Compound & Symmetry & System & Theory & Electron affinity (EA) [eV] \\
\hline
Ba$_4$WN$_4$Cl$_2$ & #11 & (101) slab, top layer Cl (out of BaCl), then a half layer of Ba, Ba (out of BaCl) and BaN$_2$Cl, from the bulk band edges & HSE06 & 0.63 \\
Ba$_2$VO(PO$_4$)$_2$ & #15 & (110) slab, top layer O, then O and BaO, from the bulk band edges & HSE06 & 2.21 \\
ordered ZnGe$_{0.5}$Si$_{0.5}$As$_2$ & #82 & (001) slab, top layer a half layer of As, then ZnSi, from the bulk band edges & r²SCAN & 4.33 \\
huntite CaMg$_3$(CO$_3$)$_4$ & - & (10$\bar{1}$1) slab, top layer O, then O and C, from the bulk band edges & r²SCAN & 1.35 \\